Calculated properties

## aqueous oxidation of the Si-Si bond of SiH3-SiH3 (a cluster model of silicon) by HO2⁻, 1 M etchant, +3 explicit H2O, multi-step oxidation
PBE0-D3(BJ)/SMD//B3LYP-D4 results
remark: this method missed its lab check; the change with temperature is unreliable
log10 of the Eyring rate per bond in s⁻¹ (80 °C, 1 mol/L of etchant): 5.0

## isolated neutral Ar–Pb diatomic system, zero of energy at infinitely separated atoms, lowest electronic state obtained
scalar-relativistic CCSD(T) results
remark: not checked against measurements
interaction energy (0.4 Å apart): 4016.6 eV
interaction energy (0.45 Å apart): 2860.3 eV
interaction energy (0.5 Å apart): 2092.4 eV
interaction energy (0.6 Å apart): 1200.3 eV
interaction energy (0.7 Å apart): 714.6 eV
interaction energy (0.8 Å apart): 436.6 eV

## reaction MoCp2Cl2* → Mo(cyclo[CCHCHCHCH])CpCl2* + H* on Mo(110)
harmonic transition-state theory on rev-vdW-DF2 results
remark: this method missed its lab check on barriers; it probably has a faster way to split; no saddle, as the path falls straight to the products; further bonds break past the saddle
log10 of the forward rate constant in s⁻¹ (200 °C): 13.0
log10 of the forward rate constant in s⁻¹ (300 °C): 13.1
log10 of the forward rate constant in s⁻¹ (400 °C): 13.1
log10 of the backward rate constant in s⁻¹ (300 °C, per site at unit coverages): -20.7
log10 of the reaction probability per collision from the gas (300 °C): 0.0

## Si32P4O74 model of phosphosilicate glass with one phosphorus atom per eight silicon atoms, one NO molecule
transition-state theory on r²SCAN+rVV10 results
remark: not checked against measurements; the glass is a bond-switching model; the search can miss sites where the gas takes an electron or reacts; uncertain by an order of magnitude or more; a real film may be far more permeable
log10 of the permeability in mol/(m s Pa) (dilute gas, 25 °C, median over 5 cells): -25.3
log10 of the permeability in mol/(m s Pa) (dilute gas, 200 °C, median over 5 cells): -21.6
log10 of the permeability in mol/(m s Pa) (dilute gas, 400 °C, median over 5 cells): -19.8
log10 of the permeability in mol/(m s Pa) (dilute gas, 900 °C, median over 5 cells): -17.8